DFT results

formula  symmetry  theory  result
tetragonal Cr1 Zn4  I4/m, #87  r2SCAN  magnitude of e²qQ/h at the Zn site 5.77 MHz; highest Zn NQR frequency 1.61 MHz
monoclinic Br2 I4 Rb2 Tc1  C2/m, #12  r²SCAN+rVV10  magnitude of e²qQ/h at the Tc site 7.33 MHz; highest Tc NQR frequency 1.20 MHz; V_zz(Br) 31.5 ×10²¹ V/m²; bromine electric field gradient (EFG) asymmetry parameter 0.02; magnitude of e²qQ/h at the Br site 235 MHz; highest Br NQR frequency 118 MHz
rhombohedral Co1 Mn3 O8  R-3m, #166  r²SCAN+U  magnitude of e²qQ/h at the Mn site 22.0 MHz; highest Mn NQR frequency 6.59 MHz
trigonal Ge1 O6 Sr1 Te1  P-31c, #163  r2SCAN  magnitude of e²qQ/h at the O site 6.24 MHz; highest O NQR frequency 1.69 MHz
orthorhombic ordered Ba0.5Ca0.5Ga2  Imm2, #44  r2SCAN  magnitude of e²qQ/h at the Ca site 0.970 MHz; highest Ca NQR frequency 0.207 MHz
monoclinic As1 Eu1 I1 O2  P2_1/m, #11  r2SCAN  magnitude of e²qQ/h at the As site 206 MHz; highest As NQR frequency 118 MHz; V_zz(I) 10.8 ×10²¹ V/m²; iodine electric field gradient (EFG) asymmetry parameter 0.26; magnitude of e²qQ/h at the I site 180 MHz; highest I NQR frequency 53.4 MHz
trigonal F6 Nb1 Zn1  P312, #149  r2SCAN  magnitude of e²qQ/h at the Nb site 94.2 MHz; highest Nb NQR frequency 15.7 MHz; V_zz(F) 8.73 ×10²¹ V/m²; fluorine electric field gradient (EFG) asymmetry parameter 0.33
tetragonal Al1 Rh9 V2  P4/mmm, #123  r2SCAN  magnitude of e²qQ/h at the Al site 1.07 MHz; highest Al NQR frequency 0.320 MHz
triclinic B2 In1 Ni1 O6  P-1, #2  r²SCAN+U  magnitude of e²qQ/h at the In site 162 MHz; highest In NQR frequency 26.9 MHz; V_zz(B) 2.75 ×10²¹ V/m²; boron electric field gradient (EFG) asymmetry parameter 0.14; magnitude of e²qQ/h at the B site 2.70 MHz; highest B NQR frequency 1.36 MHz
Zr4AuGe  P4/mcc  r2SCAN  magnitude of e²qQ/h at the Ge site 64.8 MHz; highest Ge NQR frequency 10.8 MHz
tetragonal As4 Ca2 Mg1 Pd3  P-4m2, #115  r2SCAN  magnitude of e²qQ/h at the Mg site 0.307 MHz; highest Mg NQR frequency 0.092 MHz
trigonal Au4 Ca3 In2 Zn2  P-3m1, #164  r2SCAN  magnitude of e²qQ/h at the In site 22.1 MHz; highest In NQR frequency 3.68 MHz
orthorhombic Cm2MoN4  Fddd, #70  r2SCAN  magnitude of e²qQ/h at the N site 0.909 MHz; highest N NQR frequency 0.894 MHz
monoclinic C12H8MoN2O4Zn  P2_1/m, #11  r²SCAN+rVV10  magnitude of e²qQ/h at the Mo site 0.445 MHz; highest Mo NQR frequency 0.122 MHz
tetragonal Au3 Ge4 Sr2 Zn1  P-4m2, #115  r2SCAN  magnitude of e²qQ/h at the Zn site 7.90 MHz; highest Zn NQR frequency 2.37 MHz
rhombohedral Ca2 Ga2 Sr1 Zn2  R-3m, #166  r2SCAN  magnitude of e²qQ/h at the Ca site 2.07 MHz; highest Ca NQR frequency 0.444 MHz; V_zz(Zn) 9.08 ×10²¹ V/m²; zinc electric field gradient (EFG) asymmetry parameter 0.00; magnitude of e²qQ/h at the Zn site 26.8 MHz; highest Zn NQR frequency 8.04 MHz
BaAl2  Imma  r2SCAN  magnitude of e²qQ/h at the Al site 1.18 MHz; highest Al NQR frequency 0.353 MHz
BaCu2GeSeS3  P1  r2SCAN  magnitude of e²qQ/h at the Ge site 5.33 MHz; highest Ge NQR frequency 0.864 MHz; V_zz(Se) 29.1 ×10²¹ V/m²; selenium electric field gradient (EFG) asymmetry parameter 0.53
orthorhombic F4 In1 Li1  Pbcn, #60  r2SCAN  magnitude of e²qQ/h at the In site 111 MHz; highest In NQR frequency 17.9 MHz
orthorhombic Mg1 Nb2 O6  Pbcn, #60  r2SCAN  magnitude of e²qQ/h at the Nb site 58.7 MHz; highest Nb NQR frequency 9.73 MHz
monoclinic C1 La1 Na2 O7 P1  P2_1/m, #11  r2SCAN  magnitude of e²qQ/h at the La site 24.3 MHz; highest La NQR frequency 4.78 MHz; V_zz(C) 3.21 ×10²¹ V/m²; carbon electric field gradient (EFG) asymmetry parameter 0.27; V_zz(P) -1.64 ×10²¹ V/m²; phosphorus electric field gradient (EFG) asymmetry parameter 0.73
orthorhombic Ga1 Mg1 S4 Sc1  Imma, #74  r2SCAN  magnitude of e²qQ/h at the Sc site 7.42 MHz; highest Sc NQR frequency 1.55 MHz; V_zz(Ga) -2.18 ×10²¹ V/m²; gallium electric field gradient (EFG) asymmetry parameter 0.86; magnitude of e²qQ/h at the Ga site 9.03 MHz; highest Ga NQR frequency 5.04 MHz
tetragonal Ca2 Ga3 Ge1 Ir4  P-4m2, #115  r2SCAN  magnitude of e²qQ/h at the Ge site 8.98 MHz; highest Ge NQR frequency 1.50 MHz
Rb2CuTaS4  Fddd  r²SCAN+rVV10  magnitude of e²qQ/h at the Cu site 7.82 MHz; highest Cu NQR frequency 4.04 MHz; V_zz(Ta) -12.0 ×10²¹ V/m²; tantalum electric field gradient (EFG) asymmetry parameter 0.52; magnitude of e²qQ/h at the Ta site 916 MHz; highest Ta NQR frequency 191 MHz